First-principles data

compound & symmetry & case & functional & remark & result \\
\hline
tetragonal B$_2$CaN$_6$Zn$_5$ & I4/mmm, #139 & - & MACE-MPA-0 (machine-learned potential) & - & maximum phonon frequency at Γ (simulation cell) 1706 cm^-1 \\
monoclinic ordered Sn$_{0.6}$Si$_{0.35}$Ge$_{0.05}$ & Pm, #6 & - & PET-OMat-S (machine-learned potential) & - & maximum phonon frequency at Γ (simulation cell) 424.8 cm^-1; ΔH$_{mix}$ relative to Sn$_3$Ge$_2$ (Cm) and Sn$_3$Si$_2$ (Cm) 3.158 meV per atom \\
Pt$_3$S$_8$Ta & - & two-dimensional crystal & PET-OMAD-S (machine-learned potential) & - & maximum phonon frequency at Γ (simulation cell) 343.2 cm^-1 \\
3C-CSi & F-43m, #216 & - & r2SCAN meta-GGA & - & maximum phonon frequency at Γ (simulation cell) 825.4 cm^-1; alloy formation energy referenced to the Fd-3m phases of silicon and carbon -322.0 meV per atom \\
tetragonal As$_2$ScTh & P4/mmm, #123 & - & DFT (PBEsol) & - & maximum phonon frequency at Γ (simulation cell) 227.2 cm^-1; ΔH$_{mix}$ relative to ThAs (Fm-3m) and ScAs (Fm-3m) 101.5 meV per atom \\
monoclinic ordered KAg$_2$Cl$_2$I$_{0.5}$Br$_{0.5}$ & Pm, #6 & - & PET-OMat-S+D3(BJ) (machine-learned potential) & - & maximum phonon frequency at Γ (simulation cell) 226.6 cm^-1 \\
cubic AlMgO$_6$SrTa & F-43m, #216 & - & MACE-MPA-0 (machine-learned potential) & - & maximum phonon frequency at Γ (simulation cell) 869.1 cm^-1 \\
tetragonal O$_8$Pb$_5$Sn & P4$_2$2$_1$2, #94 & - & DFT (PBEsol) & - & maximum phonon frequency at Γ (simulation cell) 566.9 cm^-1; ΔH$_{mix}$ relative to Pb$_3$O$_4$ (P42/mbc) and Sn$_3$O$_4$ (P42/mbc) -101.8 meV per atom \\
cubic ordered CdTe$_{0.75}$Se$_{0.25}$ & P-43m, #215 & - & PET-OMat-S+D3(BJ) (machine-learned potential) & - & maximum phonon frequency at Γ (simulation cell) 166.7 cm^-1; ΔH$_{mix}$ relative to CdTe (F-43m) and CdSe (F-43m) 7.918 meV per atom \\
TaAl4 & C2/m & - & EAM (force field) & doubtful: it relaxed to a cell whose proportions differ from the given one's by over 8% & maximum phonon frequency at Γ (simulation cell) 294.9 cm^-1 \\
Si4SeS7 & - & sheet & DFT (PBE) & - & maximum phonon frequency at Γ (simulation cell) 597.0 cm^-1; alloy formation energy referenced to the corresponding SiS$_2$ and SiSe$_2$ sheets 2.239 meV per atom \\
cubic Cs$_2$F$_6$Ge & Fm-3m, #225 & - & DFT (PBE) & - & maximum phonon frequency at Γ (simulation cell) 552.2 cm^-1 \\
orthorhombic CoNiPd$_2$Si$_8$ & Pmmm, #47 & - & SevenNet-0 (machine-learned potential) & - & maximum phonon frequency at Γ (simulation cell) 369.6 cm^-1; ΔH$_{mix}$ relative to CoNi$_3$Si$_8$ (Pmmm) and CoPd$_3$Si$_8$ (Pmmm) 7.526 meV per atom \\
MgHfO3 & I4/mcm & - & SevenNet-0 (machine-learned potential) & - & maximum phonon frequency at Γ (simulation cell) 901.6 cm^-1 \\
orthorhombic BaO$_9$SnSr$_2$Zr$_2$ & Cmmm, #65 & - & DFT (PBE) & - & maximum phonon frequency at Γ (simulation cell) 777.0 cm^-1 \\
ZnSnO2 & Cm & - & SevenNet-l3i5+D3(BJ) (machine-learned potential) & - & maximum phonon frequency at Γ (simulation cell) 528.7 cm^-1 \\
In3GaPSb3 & Pmm2 & - & r2SCAN meta-GGA & - & maximum phonon frequency at Γ (simulation cell) 304.7 cm^-1 \\
cubic ordered CdSe$_{0.25}$S$_{0.75}$ & P-43m, #215 & - & DFT (PBEsol) & - & maximum phonon frequency at Γ (simulation cell) 277.3 cm^-1; ΔH$_{mix}$ relative to CdSe (F-43m) and CdS (F-43m) 4.499 meV per atom \\
orthorhombic CaHfO$_6$PbSn & Pmm2, #25 & - & MACE-MPA-0 (machine-learned potential) & - & maximum phonon frequency at Γ (simulation cell) 750.2 cm^-1 \\
rhombohedral ordered Al$_{0.75}$Ga$_{0.25}$P$_{0.5}$As$_{0.5}$ & R3m, #160 & - & GFN1-xTB (tight binding) & - & maximum phonon frequency at Γ (simulation cell) 426.9 cm^-1 \\
hexagonal AsCa$_3$Hg$_3$P$_2$ & P-6, #174 & - & PET-OMAD-S (machine-learned potential) & - & maximum phonon frequency at Γ (simulation cell) 199.1 cm^-1 \\
cubic Al$_4$Bi$_3$LaO$_{12}$ & Im-3m, #229 & - & MACE-MPA-0 (machine-learned potential) & - & maximum phonon frequency at Γ (simulation cell) 685.6 cm^-1 \\
K4BiSbO5 & Amm2 & - & MACE-MPA-0 (machine-learned potential) & - & maximum phonon frequency at Γ (simulation cell) 678.7 cm^-1 \\
monoclinic B$_4$In$_2$Mn$_3$V & Cm, #8 & - & SevenNet-0 (machine-learned potential) & - & maximum phonon frequency at Γ (simulation cell) 779.6 cm^-1; ΔH$_{mix}$ relative to Mn$_2$InB$_2$ (Cmmm) and V$_2$InB$_2$ (Cmmm) 3.450 meV per atom \\
Sc3InN4 & Pm-3m & - & DFT (PBE) & - & maximum phonon frequency at Γ (simulation cell) 518.2 cm^-1; ΔH$_{mix}$ relative to ScN (Fm-3m) and InN (Fm-3m) 55.16 meV per atom \\
normal spinel Ga$_2$MgO$_4$ & - & - & DFT (PBEsol) & - & maximum phonon frequency at Γ (simulation cell) 678.7 cm^-1 \\
monoclinic InMgO$_5$P & P2$_1$/c, #14 & - & DFT (PBEsol) & - & maximum phonon frequency at Γ (simulation cell) 1084 cm^-1 \\
tetragonal CdF$_4$Sr & P4/mmm, #123 & - & DFT (PBEsol) & - & maximum phonon frequency at Γ (simulation cell) 376.6 cm^-1 \\
monoclinic NaNbO$_3$ & C2/c, #15 & - & DFT (PBEsol) & - & maximum phonon frequency at Γ (simulation cell) 768.3 cm^-1 \\
zinc-blende BeS & F-43m & - & DFT (PBE) & - & maximum phonon frequency at Γ (simulation cell) 650.1 cm^-1 \\
cubic MgO$_4$Sc$_2$ & Fd-3m, #227 & - & DFT (PBEsol) & - & maximum phonon frequency at Γ (simulation cell) 617.7 cm^-1 \\
TeSe2 & C2 & - & PET-MAD-S 1.6 (machine-learned potential) & doubtful: it relaxed to a cell whose proportions differ from the given one's by over 8% & maximum phonon frequency at Γ (simulation cell) 214.3 cm^-1; alloy formation energy referenced to the P3121 phases of tellurium and selenium -4.876 meV per atom \\